Simulation summary

1. Sn2ZrS4 [C2/m, monoclinic]: HSE06 computed min. direct gap 0.80 eV, computed E_g^SOC 0.60 eV
2. GeSbBr8 [P-1, triclinic]: PET-MAD, harmonic, on a structure that the potential relaxed and DFT didn't lowest zone-center optical phonon frequency (MLIP, imaginary shown as negative) 14 cm^-1, highest zone-centre mode wavenumber from an ML force field neglecting LO/TO splitting 323 cm^-1, lowest cell-doubling zone-boundary phonon frequency (MLIP, imaginary modes shown as negative) 8 cm^-1, most negative phonon frequency (MLIP, 0 if no imaginary modes) 0 cm^-1, upper limit of the phonon spectrum predicted by an ML potential 326 cm^-1, first moment of the normalised phonon DOS from a machine-learned potential 110 cm^-1
3. manganese silicon nitride [Pna21, orthorhombic]: r²SCAN G-modulus 97 GPa, Young's modulus E 249 GPa
4. Ni9ZrHf2 [P63/mmc, hexagonal]: r²SCAN G-modulus 83 GPa, Young's modulus E 217 GPa
5. WZrNiN4 [P1, triclinic]: r²SCAN crystallographic density D_x 7.62 g cm⁻³, cohesive energy per atom 6.07 eV/atom
6. In13P11S3 [P3, trigonal], (10-10)-oriented surface: r2SCAN+rVV10 surface formation energy 0.73 J/m2
7. Mo3NaCs2O9F3 [R3, rhombohedral]: r2SCAN+rVV10 magnetic moment per atom 0.00 μ_B/atom
8. YSbSe [P4/nmm, tetragonal]: r2SCAN+D4 energy relative to the most stable decomposition products -13 meV atom⁻¹
9. SnMnZn2O6 [R-3m, rhombohedral]: r2SCAN+U+rVV10 ΔH_f -1.61 eV/atom
10. Sc4Si3 [I-43d]: r²SCAN average volume per atom 19.6 Å³/atom
11. GaCuTi6 [Pmm2, orthorhombic]: r²SCAN (remark: the magnetic order is undecided) magnetic moment per atom 0.05 μ_B/atom
12. Ga7C [P21/c]: r²SCAN ΔH_f 0.06 eV/atom
13. FeLi2P4O12 [C2, monoclinic]: HSE06 computed band-gap energy 4.33 eV
14. FeNiFr2O4 [R-3, rhombohedral]: r2SCAN+U ΔH_f -1.41 eV/atom
15. Nb3N [Pnma, orthorhombic]: r²SCAN average volume per atom 15.1 Å³/atom
16. PaAg2SbO6 [R3, rhombohedral]: r²SCAN computed band-gap energy 1.73 eV
17. SiNBr [Pca21]: rev-vdW-DF2 average volume per atom 19.1 Å³/atom
18. Mn7Nb4Zr2 [R-3m, rhombohedral], (11-20)-oriented surface, treated as non-magnetic: PBEsol surface formation energy 2.86 J/m2
19. VFe2O5 [P21/c, monoclinic]: r2SCAN+U crystallographic density D_x 4.11 g cm⁻³, energy relative to the most stable decomposition products 52 meV atom⁻¹
20. AlScCu2O4 [P21/m, monoclinic]: r²SCAN ΔH_f -2.40 eV/atom
21. NbGd2O5 [P2/c, monoclinic]: r²SCAN ΔH_f -3.26 eV/atom
22. RbAg(NO3)F [P-6m2]: r²SCAN bulk elastic modulus 35 GPa
23. CdSrFr4Po4 [I222, orthorhombic]: r2SCAN+rVV10 G-modulus 3 GPa, Young's modulus E 9 GPa
24. Ti7Sc5Mg6S24 [P-3m1, trigonal]: r²SCAN magnetic moment per atom 0.00 μ_B/atom